Calculated properties

Q: What does DFT (r2SCAN) give for the (112) facet of tin germanide (SnGe2) (I41/amd)?
A: The ionization energy is 4.7 eV.

Q: What does r2SCAN+rVV10 give for the (101) facet of sodium mercury telluride (Na16Hg3Te8) (I4/mmm)?
A: The ionization energy is 3.7 eV.

Task: estimate the DFT (r2SCAN) result for the (131) facet of scandium titanium carbide (Sc4Ti2C5) (C2/m).
Answer: ionization energy 4.0 eV

Task: estimate the r2SCAN+rVV10 result for the (102) facet of silver zinc indium telluride (AgZn2InTe4) (I-42m).
Answer: ionization energy 5.3 eV